DFT results

Task: estimate the r2SCAN+rVV10 result for PbAl₂S₄ in No. 66.
Answer: volume per atom 22.9 A^3/atom